Calculated properties

Q: What does r2SCAN with HSE06 band edges give for a-Al2O3 covered by Nb3Rh (remark: a learned potential made the glass; doubtful)?
A: The Φ_Bp is 4.317 eV.

Q: What does r2SCAN with HSE06 band edges give for W3In on amorphous Al2O3 (remark: a learned potential made the glass; doubtful)?
A: The Φ_Bp is 4.235 eV.

Task: estimate the r2SCAN with HSE06 band edges result for a-Al2O3 covered by Zr3Pt (remark: a learned potential made the glass; doubtful).
Answer: Φ_Bp 4.586 eV

Task: estimate the r2SCAN with HSE06 band edges result for a-Al2O3 covered by largely disordered Lu, with 7 interfacial O atoms per nm² (remark: a learned potential made the glass; doubtful).
Answer: Φ_Bp 5.257 eV

Q: What does r2SCAN with HSE06 band edges give for a-HfSiO4 covered by crystalline TaAlC2, with 7 interfacial O atoms per nm² (remark: a learned potential made the glass; doubtful)?
A: The Φ_Bp is 4.41 eV.

Task: estimate the r2SCAN with hybrid band edges result for amorphous Al0.6Pr0.4O1.5 on 4H-SiC (remark: a learned potential made the glass; 4f levels left out).
Answer: valence band offset (barrier for holes) 2.334 eV

As measured, the interface of Si with LaLuO3 (amorphous) has a valence band offset of 2.1 eV (Si's edge is the higher, film, internal photoemission and photoconductivity).
Task: estimate the r2SCAN with hybrid band edges result for a-LaLuO3 on a Si (100) substrate (remark: a learned potential made the glass; this method failed its lab check).
Answer: valence band offset (barrier for holes) 2.18 eV and internal photoemission barrier 3.12 eV

Q: What does r2SCAN with HSE06 band edges give for a-Al2O3 covered by Ti (remark: a learned potential made the glass; doubtful)?
A: The Φ_Bp is 4.623 eV.

Task: estimate the r2SCAN with hybrid band edges result for a-Zr0.8Sr0.2O1.1N0.47 on a GaN substrate (remark: a learned potential made the glass).
Answer: valence band offset (barrier for holes) -0.367 eV

Task: estimate the r2SCAN with HSE06 band edges result for crystalline W3YN4 on amorphous Al2O3 (remark: a learned potential made the glass; doubtful).
Answer: Φ_Bp 4.629 eV

Q: What does r2SCAN with HSE06 band edges give for a-Al2O3 covered by GaLu (remark: a learned potential made the glass; doubtful)?
A: The Φ_Bp is 4.854 eV.

Q: What does r2SCAN with HSE06 band edges give for a-Al2O3 covered by largely disordered CdZr, with 7 interfacial O atoms per nm² (remark: a learned potential made the glass; doubtful)?
A: The Φ_Bp is 4.666 eV.

Task: estimate the r2SCAN with HSE06 band edges result for a-SiO2 covered by LuNb (remark: a learned potential made the glass; doubtful).
Answer: Φ_Bp 6.004 eV

Task: estimate the r2SCAN with HSE06 band edges result for crystalline Ta3WN4 on amorphous HfSiO4 with 7 O/nm² between them (remark: a learned potential made the glass; doubtful).
Answer: Φ_Bp 2.958 eV

Task: estimate the r2SCAN with HSE06 band edges result for a-HfO2 covered by crystalline Ti3ScC4 (remark: a learned potential made the glass; doubtful).
Answer: Φ_Bp 4.394 eV

Q: What does r2SCAN with HSE06 band edges give for a-HfO2 covered by largely disordered BaMg, with 4.5 interfacial O atoms per nm² (remark: a learned potential made the glass; doubtful)?
A: The Φ_Bp is 4.611 eV.

Q: What does r2SCAN with HSE06 band edges give for crystalline Hf3AlN4 on amorphous HfSiO4 with 2 O/nm² between them (remark: a learned potential made the glass; doubtful)?
A: The Φ_Bp is 4.788 eV.

Task: estimate the r2SCAN with HSE06 band edges result for crystalline MoZrN2 on amorphous Al2O3 with 4.5 O/nm² between them (remark: a learned potential made the glass; doubtful).
Answer: Φ_Bp 3.394 eV

Task: estimate the r2SCAN with hybrid band edges result for a-Y0.6Ga0.4O0.91N0.39 on a 4H-SiC substrate (remark: a learned potential made the glass).
Answer: valence band offset (barrier for holes) 0.851 eV

Q: What does r2SCAN with HSE06 band edges give for a-Al2O3 covered by crystalline ZrAlN2, with 4.5 interfacial O atoms per nm² (remark: a learned potential made the glass; doubtful)?
A: The Φ_Bp is 4.511 eV.

Q: What does r2SCAN with hybrid band edges give for amorphous Sr0.7Ta0.3O1.45 on GaN (remark: a learned potential made the glass)?
A: The valence band offset (barrier for holes) is 0.826 eV.

Task: estimate the r2SCAN with hybrid band edges result for a-Ge0.7Sm0.3O1.85 on a GaN substrate (remark: a learned potential made the glass; 4f levels left out).
Answer: valence band offset (barrier for holes) 1.381 eV

Task: estimate the r2SCAN with HSE06 band edges result for crystalline IrNb on amorphous HfO2 with 2 O/nm² between them (remark: a learned potential made the glass; doubtful).
Answer: Φ_Bp 3.631 eV

Q: What does r2SCAN with HSE06 band edges give for a-Al2O3 covered by Sb (remark: a learned potential made the glass; doubtful)?
A: The Φ_Bp is 3.965 eV.